Simulation summary

Task: estimate the r2SCAN result for annealed hcp Ru(0001) surface with 7.9 randomly deposited F atoms per nm² (averaged over 2 configurations, surface cell area 101 Å²).
Answer: d_Ru-F (mean, added atom–substrate bonds) 2.20 Å